First-principles data

r2SCAN meta-GGA gives GaAlN2 (space group P3m1) a density of 4.75 g/cm³, an energy above competing phases of 8 meV/atom and a cohesive energy of 5.14 eV/atom.
r2SCAN meta-GGA predicts that Ca3MgO4 (space group Cmmm) has a density of 3.41 g/cm³, an energy above competing phases of 85 meV/atom and a cohesive energy of 5.49 eV/atom.
r2SCAN+rVV10 predicts that Ca4Bi2O9 (space group P-3c1) has a density of 5.59 g/cm³, an energy above competing phases of 14 meV/atom and a cohesive energy of 4.95 eV/atom.
r2SCAN+rVV10 predicts that MgZrCl6 (space group P-31c) has a density of 2.68 g/cm³, an energy above competing phases of -9 meV/atom and a cohesive energy of 4.15 eV/atom.
r2SCAN+rVV10 predicts that Sr2ZrN2 (space group P-3m1) has a density of 5.02 g/cm³, an energy above competing phases of 116 meV/atom, a cohesive energy of 5.09 eV/atom and a states at Fermi level of 0.35 per eV per atom.
r2SCAN meta-GGA predicts that Cu2SnSe2S (space group Cc) has a density of 5.45 g/cm³, an energy above competing phases of 19 meV/atom and a cohesive energy of 3.54 eV/atom.
r2SCAN+U gives Ruddlesden-Popper Sr3Cr2O7 (space group I4/mmm) a density of 5.41 g/cm³ and an energy above competing phases of 14 meV/atom.
r2SCAN+rVV10 predicts that AgAlGeSe4 (space group I-4) has a density of 5.00 g/cm³, an energy above competing phases of -10 meV/atom and a cohesive energy of 3.65 eV/atom.
r2SCAN+rVV10 predicts that KGeP (space group P6_3mc) has a density of 3.19 g/cm³, an energy above competing phases of 22 meV/atom and a cohesive energy of 3.23 eV/atom.
r2SCAN meta-GGA gives Ti3AlC4 (space group Pm-3m) a density of 4.52 g/cm³, an energy above competing phases of 233 meV/atom, a cohesive energy of 6.56 eV/atom and a states at Fermi level of 0.35 per eV per atom.
r2SCAN meta-GGA predicts that Y3Pd4 (space group R-3) has a density of 7.97 g/cm³, an energy above competing phases of -8 meV/atom, a cohesive energy of 5.05 eV/atom and a states at Fermi level of 0.39 per eV per atom.
r2SCAN meta-GGA gives Ta2WB2 (space group P4/mbm) a density of 15.49 g/cm³, a cohesive energy of 7.98 eV/atom and a states at Fermi level of 0.188 per eV per atom.
r2SCAN meta-GGA gives BaNiF6 (space group R-3m) a density of 4.77 g/cm³, an energy above competing phases of -177 meV/atom and a cohesive energy of 4.24 eV/atom.
r2SCAN+rVV10 gives double perovskite Ba2MgTeO6 a density of 6.52 g/cm³, an energy above competing phases of -91 meV/atom and a cohesive energy of 5.19 eV/atom.
r2SCAN meta-GGA predicts that V6GaSi (space group Pm-3) has a density of 6.39 g/cm³, an energy above competing phases of 27 meV/atom, a cohesive energy of 4.81 eV/atom and a states at Fermi level of 1.01 per eV per atom.
revTPSS predicts that Sr2Pd6Ge (space group C2/m) has a density of 8.77 g/cm³ and a states at Fermi level of 0.27 per eV per atom.
r2SCAN meta-GGA gives Nb7Al9 (space group P4/mmm) a density of 5.62 g/cm³, an energy above competing phases of 92 meV/atom, a cohesive energy of 5.16 eV/atom and a states at Fermi level of 0.58 per eV per atom.
r2SCAN meta-GGA predicts that LiNbO3-type MgGeO3 has a density of 5.09 g/cm³, an energy above competing phases of 79 meV/atom and a cohesive energy of 5.09 eV/atom. Experiment gives MgGeO3 (ilmenite, R-3) a density of 4.97 g/cm³.
r2SCAN+U+rVV10 predicts that AgVI3 (space group R-3) has a density of 5.61 g/cm³ and an energy above competing phases of 24 meV/atom.
r2SCAN+rVV10 gives Cu2ZnSiTeS3 (space group Cm) a density of 4.71 g/cm³, an energy above competing phases of 48 meV/atom and a cohesive energy of 3.83 eV/atom.
r2SCAN meta-GGA predicts that CaHg(CO3)2 (space group R-3) has a density of 4.88 g/cm³, an energy above competing phases of -4 meV/atom and a cohesive energy of 5.21 eV/atom.
r2SCAN meta-GGA predicts that ordered PbZr0.25Ti0.75O3 (space group I4mm) has a density of 7.77 g/cm³, an energy above competing phases of 17 meV/atom and a cohesive energy of 5.83 eV/atom.
r2SCAN meta-GGA gives La5Sn2O12 (space group C2/m) a density of 6.19 g/cm³, an energy above competing phases of 64 meV/atom, a cohesive energy of 6.20 eV/atom and a states at Fermi level of 0.52 per eV per atom.
r2SCAN+rVV10 predicts that Pr3Th5As8 (space group R-3m) has a density of 8.31 g/cm³, an energy above competing phases of 2 meV/atom and a states at Fermi level of 0.38 per eV per atom.
r2SCAN meta-GGA gives cuprite-type Ag2O a density of 7.15 g/cm³ and a cohesive energy of 3.01 eV/atom. In experiments on it, the density is 7.22 g/cm³ (cubic, 298 K) and the cohesive energy is 2.92 eV per atom (heats of formation).
r2SCAN+rVV10 predicts that Rb3Sc2Cl9 (space group R-3c) has a density of 2.89 g/cm³, an energy above competing phases of -15 meV/atom and a cohesive energy of 4.10 eV/atom.
r2SCAN meta-GGA predicts that Ba8SrAg6 (space group R-3) has a density of 4.95 g/cm³, an energy above competing phases of 3 meV/atom, a cohesive energy of 2.57 eV/atom and a states at Fermi level of 0.84 per eV per atom.
DFT (PBEsol) predicts that Sc2CO (space group R-3m) has a density of 4.19 g/cm³, an energy above competing phases of 25 meV/atom and a states at Fermi level of 0.08 per eV per atom.
r2SCAN meta-GGA gives SmErO3 (space group Pnma) a density of 8.56 g/cm³ and an energy above competing phases of 44 meV/atom.
r2SCAN+rVV10 predicts that ZnBe2Te3 (space group Cc) has a density of 5.32 g/cm³, an energy above competing phases of 8 meV/atom and a cohesive energy of 3.29 eV/atom.
r2SCAN+rVV10 predicts that Cu2HgSnTe4 (space group I-4) has a density of 6.69 g/cm³, an energy above competing phases of 5 meV/atom, a cohesive energy of 2.97 eV/atom and a states at Fermi level of 0.04 per eV per atom. Measurements on Cu2HgSnTe4 (tetragonal, I-42m) find a density of 6.66 g/cm³ (directly measured, not X-ray).
DFT (PBEsol) predicts that Mn3CoSi4 (space group R3) has a density of 6.36 g/cm³, an energy above competing phases of 18 meV/atom and a states at Fermi level of 0.68 per eV per atom.